Neutral H in an interstitial position in diamond cubic silicon (32-atom cell, from the pure elements) was studied in PBEsol, where its E_form equals 1.41 eV.
Within LDA, GeSi2N4 [#6] (remark: doubtful: it includes the strain energy of another functional's geometry) is found to have a ΔE_f of -1.02 eV/atom.
SiSSe [#156] was studied in PBEsol+D3(BJ), where its conduction-band effective mass equals 0.33 m0.
A (010) slab of NbWCN [#8] (7.3 Å film) was studied in LDA, where its average nearest-neighbour interatomic distance equals 2.092 Å, its slab thickness d between the centres of the outermost atoms equals 5.732 Å and its minimum nearest-neighbour distance equals 1.977 Å.
A (11-20) slab of strontium subnitride [#166] (9.5 Å film) was studied in PBEsol, where its average nearest-neighbour interatomic distance equals 2.414 Å, its slab thickness d between the centres of the outermost atoms equals 7.658 Å and its minimum nearest-neighbour distance equals 2.334 Å.
Within PBE0, a (11-20) slab of ilmenite cadmium metastannate [#148] (5.5 Å film) is found to have a calculated E_g (direct) of 3.561 eV. In experiments on bulk CdSnO3 (ilmenite, R-3), the band gap is 3.07 eV.
Ta3Ti2C5 [#12] was studied in PBEsol, where its near-Fermi-level density of states (DOS, window half-width ≈ 0.4 eV) equals 0.297 states/eV per atom.
Within revPBE, a (110) slab of scandium nitride (about 10 Å thick, with Ti for the outermost Sc) is found to have a calculated energy gap of 0.00 eV.
The neutral O vacancy (site 2 of 4) in MnFeV2O7 [#5] (33-atom cell) was studied in HSE06, where its calculated largest eigenvalue gap in the neighborhood of the Fermi level equals 0.757 eV, its calculated E_gap (HOMO-LUMO) equals 0.757 eV, its net magnetic moment of the simulation cell (spin only) equals 29 Bohr magnetons and its largest local magnetic moment (spin contribution) equals 4.079 Bohr magnetons.
A (010) slab of AlBN2 [#8] (5.4 Å film) was studied in HSE06@PBE, where its calculated E_g (direct) equals 3.447 eV.
A (010) slab of ordered In0.4Ga0.2Al0.4P [#8] (6.0 Å film) was studied in PBE, where its surface energy per unit area equals 0.76 J m-2.
Within SevenNet-l3i5 (machine-learned potential), N substituting for O in SrPd3O4 [Pm-3n] (1 in 16) is found to have a substitutional energy of 2.83 eV.
Neutral H in an interstitial position in NaAg2 [#227] (24-atom cell, Ag-rich) was studied in r2SCAN, where its E_form equals 0.46 eV.
A (0001) slab of GaAlO3 [#148] (13.4 Å film) was studied in PBE, where its ionisation energy equals 6.54 eV.
Within PBE, a (100) slab of ordered HgSe0.4Te0.6 [#44] (4.6 Å film) is found to have a surface energy per unit area of 0.08 J m-2.
Neutral Sn on the Ge site in ordered Sn0.5Ge0.5 [#166] (28-atom cell) was studied in PBE, where its average outward relaxation of the first-neighbor shell around the defect equals 0.133 Å and its largest displacement of a host atom equals 0.137 Å.
Within LDA, a (11-20) slab of InGaNSb [#156] (7.8 Å film) is found to have an electron affinity χ of 4.44 eV.
Within revPBE, a (10-10) slab of w-boron nitride [#186] (11.0 Å film) is found to have a calculated energy gap of 3.88 eV. When bulk BN (hexagonal, P63/mmc) is measured, the band gap is 6.4 eV (approximate).
TaWSe2Te2 [P3m1] was studied in SCAN (remark: doubtful: the average over energy may be far from the value at the Fermi level itself, and can even change the other way), where its near-Fermi-level density of states (DOS, window half-width ≈ 0.4 eV) equals 0.410 states/eV per atom.
Within MACE-MPA-0 (machine-learned potential), a neutral N vacancy in TiZrN2 [R-3m] (28-atom cell, from the pure elements) is found to have an E_form of 2.69 eV.
Within PBE+D3, the neutral Sb vacancy (site 1 of 3) in BiSb3Se2Te4 [#8] (30-atom cell, from the pure elements) (remark: doubtful: it includes the strain energy of another functional's geometry) is found to have an E_form of 1.56 eV.
A (001) slab of indium antimonide [#205] (7.9 Å film) was studied in r2SCAN, where its ionisation energy equals 4.71 eV. Experimentally, InSb (F-43m) has an ionisation energy of 4.9 eV.
TaV5N6 [#189] was studied in PET-OMAD-S (machine-learned potential), where its C44 equals 180.7 GPa, its frequency of the highest optical mode at Γ in the computed cell equals 743.6 cm-1, its VRH Poisson's ratio equals 0.246, its aggregate compressional wave velocity V_P equals 8.295 km s⁻¹, its transverse sound velocity v_t of the polycrystalline aggregate equals 4.816 km s⁻¹ and its Debye temperature from elastic constants equals 773.6 K.
Within LDA, a free-standing 2D crystal of lead selenite [#11] (2 layers) is found to have an ionisation energy of 6.03 eV.